Compound; Case; Method; Remark; Stable defect charge at EF − EV = 0, with EV that of a-In2O3 [e]; Equilibrium charge state at EF = EC in a-In2O3 [e]
In on Hf's site near the interface of amorphous HfO2 on amorphous In2O3; 0.4 Å into the amorphous HfO2 from interface 1, at a site bonded to 6 O; r2SCAN; "one site in one model; shallow levels aren't counted"; 1; -1